At the PBEsol level, SnPt [Pm-3m] (at the lattice parameters of CoSn) shows a bulk elastic modulus of 387 GPa.

According to rigid-ion Morse (force field), ordered Mg$_{0.5}$Zn$_{0.5}$O [Pmn2$_{1}$] has a bulk elastic modulus of 136 GPa.

According to MACE-MPA-0 (machine-learned potential), NaH$_{2}$PO$_{3}$Te [Cm] (remark: doubtful: it relaxed to a cell whose proportions differ from the given one's by over 8%) has a bulk elastic modulus of 19 GPa.

At the GFN1-xTB (tight binding) level, ordered InP$_{0.5}$As$_{0.5}$ [R3m] shows a bulk elastic modulus of 60 GPa.

At the PBEsol level, Na [I4/mmm] shows a bulk elastic modulus of 8 GPa. Experimentally, Na (Im-3m) has a bulk modulus of 6.3 GPa (299 K, direct isothermal compression).

According to PBEsol, AlY$_{2}$ScO$_{6}$ [R3] has a bulk elastic modulus of 169 GPa.

According to MACE-MPA-0 (machine-learned potential), TaAs [I41md] has a bulk elastic modulus of 200 GPa.

According to PW91, L12 ZnPt$_{3}$ [Pm-3m] has a bulk elastic modulus of 210 GPa.